Computed values

β-GaSe (P63/mmc) | r2SCAN+D3(BJ) (remark: doubtful: it includes the strain energy of another functional's geometry) | formation energy per atom -0.68 eV/atom [lab value: GaSe (phase not stated): formation enthalpy -146.4 kJ/mol (298 K)]
beta-nickel monoaluminide | PET-OMat-S (machine-learned potential) | formation energy per atom -0.66 eV/atom [lab value: formation enthalpy -118.4 kJ/mol (cubic, 298 K)]
GaAl$_3$Zn$_6$O$_{12}$ (Pm) | DFT-LDA | formation energy per atom -2.22 eV/atom
Pt$_2$S$_2$SeTe (P3m1) | r2SCAN meta-GGA (remark: doubtful: it includes the strain energy of another functional's geometry) | formation energy per atom -0.39 eV/atom
AlGa$_2$AsSb$_2$ (Cmc2$_1$) | PBEsol+D3(BJ) | formation energy per atom -0.11 eV/atom
NbTaY$_2$O$_8$ (P1) | MACE-MPA-0 (machine-learned potential) | formation energy per atom -3.26 eV/atom
BiNaSe$_2$ (Fd-3m) | PBE+rVV10L (remark: doubtful: it includes the strain energy of another functional's geometry) | formation energy per atom -0.74 eV/atom
Cu$_2$AgCo (P4/mmm) | PET-OMat-S (machine-learned potential) | formation energy per atom 0.18 eV/atom
MoWS$_2$Te$_2$ (Pm) | PBE+D3(BJ) | formation energy per atom -0.48 eV/atom
ordered In0.5Ga0.25Al0.25Sb0.75As0.25 (No. 38) | MACE-MPA-0 (machine-learned potential) | formation energy per atom -0.17 eV/atom
Sr2Fe4P3Br3 (Amm2) | DFT-LDA (remark: doubtful: it includes the strain energy of another functional's geometry) | formation energy per atom -0.67 eV/atom
BiSbSTe$_2$ (R3m), free-standing 2D crystal, layer number N = 1 | PBE+D3(BJ) | formation energy per atom -0.12 eV/atom